Zr₃TiO₈ (Pmm2) / HSE03 / calculated smallest direct gap 4.151 eV
PtAg₂Ir₃ (P4mm) / PBE / calculated energy gap 0.00 eV
In₂CdF₄ (I4/mmm), in the In₂FeF₄ lattice / r2SCAN+rVV10 / calculated smallest direct gap 2.506 eV
GaIn₄N₅ (R3m) / PET-OMat-S (machine-learned potential) / ΔE_f -0.03 eV/atom